[DFT-HSE06] calcium yttrium nickel arsenide (CaYNi2As2) [No. 164], substitutional Sb impurity at the As site (Sb_As), doped with 25% antimony: average DOS within approximately ±0.4 eV of the Fermi level = 0.289 states/eV per atom
[rVV10] Pt2TaS3Se3 [No. 156]: average DOS within approximately ±0.4 eV of the Fermi level = 0.292 states/eV per atom
[DFT-HSE06] francium aluminum antimonide (Fr2AlSb2) [No. 15], substitutional Pb impurity at the Al site (Pb_Al), substitution level 1/6 (remark: doubtful: the average over energy may be far from the value at the Fermi level itself, and can even change the other way): average DOS within approximately ±0.4 eV of the Fermi level = 0.665 states/eV per atom
[DFT-PBEsol] scandium cobalt hydride (ScCoH3) [No. 63], neutral H self-interstitial (H_i), periodic cell with 40 atoms: average DOS within approximately ±0.4 eV of the Fermi level = 0.300 states/eV per atom, near-EF spin polarization = 3.02 %, total spin moment per cell = 0.699 μB, maximum site-projected spin moment = 0.315 μB